Computed values

Within r2SCAN, Ni replacing Al in Al₇BN₈ in No. 8 (atomically ordered alloy, substitution at the 4b Wyckoff site, 4 neighbouring N atoms, average site–N distance 1.90 Å) is found to have a local moment on the Ni atom (charge 0, in its PAW sphere) of 1.75 μB, a local moment on the Ni atom (charge -1, in its PAW sphere) of 1.50 μB and a local moment on the Ni atom (charge -2, in its PAW sphere) of 0.96 μB.